Simulation summary

hydroxylated (0001) surface of wurtzite ZnO with 5.6 bridging OH groups per nm², surface O atom (bonded to H and Zn, and to Ga of the adsorbate; donating an H bond to O; 0.4 Å above the adsorbate-free surface's top heavy atom) beside the adsorbed product of the step O-H* + GaMe3 → O-GaMe2* + CH4, at a coverage of 0.92/nm² by r²SCAN ΔSCF on r²SCAN+rVV10 geometries (remark: its lab check passed, but had no case like this; the slab has an unscreened polarization field; the product may have lower forms) → final-state contribution to the O 1s core-level shift relative to the substrate peak 1.07 eV